{"formula": "Ru2PtNiGe4", "sg": "Pm, monoclinic", "case": "under biaxial strain of +0.8% in the (001) plane", "xc": "DFT (PBE)", "computed VBM–CBM gap [eV]": 0.00}